TASK run on near-interface H interstitial at Al2O3 on GaN(0001), 3.7 Å into the amorphous Al2O3 from interface 1, the Ga face, (0001), of GaN against Al2O3, bonded to 1 O at charge +1, bonded to 1 Al at charge -1 (remark: one site in one model; shallow levels aren't counted; its depth differs with its charge) finished: stable charge with the Fermi level at the VBM of GaN = 1 e, stable charge with the Fermi level at the CBM of GaN = -1 e
hybrid DFT (HSE06) run on Ga dangling bond (backed by three N) with added OH near the interface of SiO2 on the polar faces of GaN, 0.7 Å into the GaN from interface 1, the Ga face, (0001), of GaN against SiO2 (remark: one site in one model; shallow levels aren't counted; a lower structure may be missing; the passivant also bonds to other atoms; the defect moves or rebonds away from this site) finished: stable charge with the Fermi level at the VBM of GaN = 2 e, stable charge with the Fermi level at the CBM of GaN = 0.00 e